compound & space group & method & unscreened plasma frequency [eV] & rms Fermi velocity ⟨v_F²⟩^(1/2) [×10⁵ m/s] & ρ$_{0λ}$ product [×10⁻¹⁶ Ω m²] & lowest plasma frequency ω$_p$ [eV] & Drude plasma energy (maximum over directions) [eV] & ρ × λ (best axis) [×10⁻¹⁶ Ω m²] \\
\hline
Sn$_4$PTe$_2$Se & P2/m, No. 10 & r²SCAN+rVV10 & 4.11 & 7.53 & 23.7 & 3.73 & 4.32 & 21.0 \\
Ag-Au-Zn compound AgAu$_4$Zn$_5$ & P4/mmm, No. 123 & r²SCAN & 8.65 & 14.0 & 9.45 & 8.36 & 8.79 & 9.03 \\